Task: estimate the r2SCAN+D4 result for Sc$_{3}$BiTe$_{2}$ (Immm).
Answer: width of the hyperbolic energy window 0.00 eV, CIELAB chroma C*$_{ab}$ 6, L* value 63, a* value 1, b* value -6 and lowest principal plasma energy 3.91 eV